the gas-phase abstraction CuCl + GeH3 → Cu + GeH3Cl was studied in ωB97X-D3(BJ), where its Ge-Cl distance (new bond, second product) equals 2.15 Å, its second-product Mayer bond order for the newly created Ge–Cl bond equals 1.01 and its Ge Hirshfeld charge (product 2) equals 0.33 e.

the activated complex in the gas-phase protolytic reaction between GeCl3OCH3 and CH3OH that yields GeCl2(OCH3)2 and HCl (singlet reaction channel) was studied in ωB97X-D3(BJ), where its r_Ge–Cl (breaking bond) equals 2.78 Å, its Mayer bond order of the breaking Ge–Cl bond equals 0.39, its r_H–O (breaking bond) equals 1.10 Å, its Mayer bond order of the breaking H–O bond equals 0.59, its forming Ge–O bond length equals 1.88 Å and its MBO of the forming Ge–O bond equals 0.71.